First-principles data

r2SCAN+rVV10 predicts that a neutral mercury monovacancy in HgBaO₂ (space group P6₃/mcm) (μ_Hg at the Hg-rich limit) has an energy of formation of 2.8 eV.